According to r²SCAN, a neutral Fe-site vacancy (V_Fe) in Fe5B2P (I4/mcm) (site 4c at 0 0 0, Fe-rich) has an unrelaxed E_form of 1.39 eV and a net magnetic moment change Δμ of -3.2 μB. At the r²SCAN level, a neutral Dy-site vacancy (V_Dy) in antiperovskite Dy3InN (Dy-rich) shows an unrelaxed E_form of 2.77 eV. According to r²SCAN, a neutral Zn-site vacancy (V_Zn) in ordered ZnSe0.5S0.5 (P3m1) (site 1b at 1/3 2/3 0.48, Zn-rich) has an unrelaxed E_form of 3.98 eV and a net magnetic moment change Δμ of 0.0 μB. According to r²SCAN, a neutral P vacancy in Ag3SnP7 (P21/m) (site 4f at 0.28 0.09 0.2, P-rich) has an unrelaxed E_form of 2.00 eV and a net magnetic moment change Δμ of 1 μB. According to r²SCAN, a neutral Sc-site vacancy (V_Sc) in calcium scandium germanate (Ca3Sc2Ge3O12) (Ia-3d) (Sc-rich) has an unrelaxed E_form of 16.20 eV and a net magnetic moment change Δμ of 1 μB. According to r²SCAN, a neutral Mn-site vacancy (V_Mn) in Lu2MnS4 thiospinel (Mn-rich) has an unrelaxed E_form of 4.92 eV. At the r²SCAN level, a neutral Zn vacancy in Y3ZnN (Pnma) (Zn-rich) shows an unrelaxed E_form of 2.80 eV. According to r2SCAN+rVV10, a neutral Sb-site vacancy (V_Sb) in BaPtSb (P-6m2) (Sb-rich) (remark: ends as Pt on Sb's site beside a vacancy of Pt) has an unrelaxed E_form of 3.33 eV and a net magnetic moment change Δμ of 0.0 μB.